Computed values

ordered HgS0.5Se0.5 (R3m, No. 160) by MACE-MPA-0 (machine-learned potential) => lowest zone-center optical phonon frequency (negative if imaginary) 22.68 cm^-1
GaBP2 (R3m, No. 160), -0.5% axial strain in the [0001] direction by MACE-MPA-0 (machine-learned potential) => lowest zone-center optical phonon frequency (negative if imaginary) 117.8 cm^-1